Calculated properties

ordered Sr0.5Ca0.5S (space group #123) by HSEsol → magnetic moment 0.00 Bohr magnetons per atom
CoVAsO6 (space group #102) by DFT (PBE) → magnetic moment 0.00 Bohr magnetons per atom